SiBO3 (space group R3)
functional: G0W0 from r2SCAN
calculated G0W0+SOC direct band gap: 8.53 eV
calculated Eg,dir − Eg (G0W0+SOC): 0.08 eV

rhombohedral In3Tl2Rh5Nb5Li5 (space group R3m, no. 160)
functional: r2SCAN+rVV10
shear elastic modulus: 67 GPa
Young's modulus of elasticity: 175 GPa

tetragonal ordered Ge0.0625Si0.9375C (space group P-42m, no. 111), (201) slab
functional: r2SCAN meta-GGA
surface formation energy: 3.16 J m-2

Ti4CAs3 (space group P63/mmc)
functional: r2SCAN meta-GGA
E_form: -0.96 eV atom⁻¹

rhombohedral ScLuO3 (space group R-3, no. 148), temperature: 300, mass of: Sc, mass: 175.0
functional: Boltzmann equation in PET-MAD, on a structure that the potential relaxed and DFT didn't, with Sc's mass set to 175
κC/(κP + κC) at room temperature (MLIP-based phonon BTE, mass substitution on one element): 2.74 %
4ph share of the total scattering rate of heat-carrying phonons at room temperature (phonon BTE with an ML potential, mass substitution on one element): 3.9 %
phonon MFP at 50% κL accumulation at room temperature from the MLIP-based BTE with the atomic mass of one element modified: 99.5 nm
κL along a at room temperature (MLIP + BTE, one element's mass changed): 12.33 W/m-K
b-axis lattice thermal conductivity κ_lat at room temperature with mass substitution on one element (machine-learned interatomic potential, phonon BTE): 12.33 W/m-K
MLIP-based κph parallel to c at room temperature from the Peierls–Boltzmann equation, with one element assigned a different atomic mass: 12.20 W/m-K

rhombohedral TiMgSc2B4N2 (space group R3m, no. 160)
functional: r2SCAN meta-GGA
B0: 198 GPa

kesterite-type InZn2CuS4
functional: HSE06 hybrid DFT
total magnetic moment per atom: 0.00 μB/atom

tetragonal Be11Zn2S12 (space group I-4m2, no. 119)
functional: r2SCAN meta-GGA
E_form: -1.10 eV atom⁻¹

monoclinic ordered CoFe2Te0.5Se2.5 (space group Pm, no. 6), gap: own, wavelength: 193, period: 100, width: 30, height: 150
functional: r2SCAN, with independent particles
real part of the film's complex refractive index at 193 nm: 2.04
film extinction coefficient at 193 nm: 1.31

orthorhombic CuNaO2 (space group Pnnm, no. 58), temperature: 300
functional: Boltzmann equation in PET-MAD, on a structure that the potential relaxed and DFT didn't
mean phonon thermal conductivity κph at room temperature from the Peierls-Boltzmann equation with a learned interatomic potential: 12.72 W/m-K
κph at room temperature along the most thermally conductive direction, from the BTE using a machine learning potential (MLP): 28.61 W/m-K
min. principal κL (300 K, BTE, MLIP): 4.23 W/m-K
ratio of maximum to minimum directional lattice thermal conductivity at room temperature from the Boltzmann transport equation with a machine learning interatomic potential: 6.77
mean lattice contribution to the thermal conductivity at room temperature with all elements monoisotopic (Boltzmann equation, machine-learnt potential): 12.85 W/m-K
average phonon linewidth-to-frequency ratio at room temperature from the Boltzmann transport equation with a machine-learned interatomic potential: 2.48 %

monoclinic Cd5P2I4 (space group Cm, no. 8), bands: hse06, direction: fastest, kelvin: 300, field: 100, length: 50
functional: ensemble Monte Carlo (on r2SCAN's valleys corrected by HSE06)
average electron transit velocity for the first 50 nm traveled in a 100 kV/cm field: 2.31 10⁷ cm/s
μe along the field (Monte Carlo): 350 cm²/(V s)

triclinic PdTl2As4Se6S2 (space group P-1, no. 2)
functional: r2SCAN+rVV10
calculated density: 5.82 g/cm3
energy above the convex hull of competing phases: 25 meV/atom
cohesive energy: 3.16 eV atom⁻¹

tetragonal BeCuSe2 (space group P-4m2, no. 115)
functional: r2SCAN meta-GGA
calculated Eg: 0.00 eV

Be5CO5 (space group Imm2), temperature: 673, phases: crystal
functional: r2SCAN meta-GGA
AIMD crystal volume at 673 K: 7.09 A^3/atom

cubic Fe4ZrMg (space group F-43m, no. 216)
functional: r2SCAN meta-GGA
E_form: -0.04 eV atom⁻¹

trigonal SnGa3NaP4 (space group P3m1, no. 156), temperature: 300
functional: Boltzmann equation in the hybrid HSE06
mean phonon thermal conductivity at room temperature from Boltzmann transport with the HSE06 hybrid functional: 7.93 W/m-K
smallest eigenvalue of κ_lat (HSE06, phonon BTE, T = 300 K): 1.34 W/m-K
HSE06 Boltzmann-transport lattice thermal conductivity anisotropy (highest/lowest direction) at room temperature: 8.38
mode-averaged relative phonon linewidth ⟨Γ/ω⟩ (HSE06 + BTE, 300 K): 1.01 %
wave-like tunneling fraction of κL at room temperature from the Boltzmann transport equation with HSE06: 0.98 %

Ga2GeTe (space group I-42d)
functional: r2SCAN+rVV10
maximum directional lattice thermal conductivity at room temperature from the Boltzmann transport equation with r2SCAN: 11.05 W/m-K
ΔκL/κL from natural to isotopically pure composition (r2SCAN+vdW, 300 K): 3.1 %

rhombohedral Mg5Sn3C2N10 (space group R-3m, no. 166)
functional: r2SCAN meta-GGA
B0: 154 GPa

spinel Ga2MgO4 (space group Fd-3m, no. 227), temperature: 300
functional: r2SCAN meta-GGA
lattice thermal conductivity κL in the c direction at room temperature from the phonon BTE with the r2SCAN functional: 22.47 W/m-K
experiment: thermal conductivity 16.26 W/(m K) (spinel, single crystal, 298 K)

Sc2ZnGa3Al9Si (space group Pmmm)
functional: r2SCAN meta-GGA
shear elastic modulus: 42 GPa
Young's modulus of elasticity: 110 GPa

tetragonal Al2GeSe (space group I-42d, no. 122)
functional: r2SCAN+rVV10
atomic volume: 23.5 A^3/atom

monoclinic BiAsO3 (space group P21/c, no. 14)
functional: r2SCAN, of the electrons alone, at long wavelengths
birefringence: 0.098
refractive index n: 2.248

ZnGa4P4S (space group Imm2)
functional: r2SCAN+rVV10
shear elastic modulus: 52 GPa
Young's modulus of elasticity: 130 GPa

orthorhombic W4Ta5B2 (space group Cmmm, no. 65), (170) slab
functional: r2SCAN meta-GGA
surface formation energy: 3.47 J m-2

stannite CdCu2SiTe4 (space group I-42m, no. 121)
functional: Boltzmann equation in r2SCAN+rVV10
r2SCAN BTE coherent share of κ_lat at room temperature: 1.94 %
anisotropy factor κ_lat(max)/κ_lat(min) at room temperature from the BTE with the r2SCAN meta-GGA: 1.28
lattice thermal conductivity along the least conductive direction at room temperature (BTE, r2SCAN): 4.25 W/m-K
r2SCAN Boltzmann-equation mean phonon linewidth relative to frequency at room temperature: 1.57 %
isotropically averaged lattice contribution to the thermal conductivity at room temperature (vdW-corrected r2SCAN): 5 W/m-K

orthorhombic TaCs3Te2S2 (space group Pnma, no. 62), temperature: 300
functional: Boltzmann equation in r2SCAN+rVV10
average lattice thermal conductivity at room temperature from the Boltzmann transport equation with r2SCAN: 0.22 W/m-K
lattice thermal conductivity along the least conductive direction at room temperature (BTE, r2SCAN): 0.19 W/m-K
anisotropy factor κ_lat(max)/κ_lat(min) at room temperature from the BTE with the r2SCAN meta-GGA: 1.35
mean phonon Γ/ω (r2SCAN+vdW, 300 K): 7.4 %
coherence fraction κC/(κP + κC) at room temperature in vdW-corrected r2SCAN: 48 %

rhombohedral CoFe4Ge2 (space group R-3m, no. 166)
functional: r2SCAN meta-GGA
atomic volume: 12.1 A^3/atom

monoclinic Ir2AgS4 (space group C2/m, no. 12)
functional: HSE06 hybrid DFT
calculated smallest direct gap: 1.74 eV
calculated fundamental gap including spin–orbit effects: 1.57 eV
calculated density: 8.72 g/cm3
energy above the convex hull of competing phases: 41 meV/atom

hexagonal Zn2Ca (space group P63/mmc, no. 194), (0001) slab
functional: r2SCAN meta-GGA
work function Φ: 2.30 eV

Cr2F5 (space group C2/c)
functional: r2SCAN+U
total magnetic moment per atom: 0.00 μB/atom

Rh4PbBi3 (space group P-6m2)
functional: DFT (PBEsol)
calculated density: 12.61 g/cm3
total density of states (TDOS) at EF: 0.52 per eV per atom

trigonal AlLaTeO6 (space group P312, no. 149), temperature: 300
functional: r2SCAN meta-GGA
lattice thermal conductivity κL in the c direction at room temperature from the phonon BTE with the r2SCAN functional: 7.14 W/m-K